DFT results

Calculations on the recoil ejection of Hf from the surface of a-HfO2 carrying 6.7 OH nm⁻², 3.3 nm⁻² of which were then replaced by Cl (kick along the outward normal to the Hf atom, which has 5 Hf-O and 2 Hf-Cl bonds to the surface and lies 3.39 Å below the highest atom, 1.19 nm² cell at 0 K, one trajectory after a recoil of 15.57 eV, the departing fragment being the kicked atoms with any ligands that hung on them, less any that have broken away) with r2SCAN molecular dynamics (remark: may be off, as the trajectory didn't conserve energy well; a learned potential made the glass) yield a decelerating force on the departing fragment at 13.3 fs of 7.71 eV/Å, a decelerating force on the departing fragment at 28.3 fs of 7.89 eV/Å, a decelerating force on the departing fragment at 44.8 fs of 5.47 eV/Å, a decelerating force on the departing fragment at 67.3 fs of 2.59 eV/Å, a decelerating force on the departing fragment at 95.8 fs of 2.60 eV/Å and a decelerating force on the departing fragment at 128.5 fs of 0.74 eV/Å.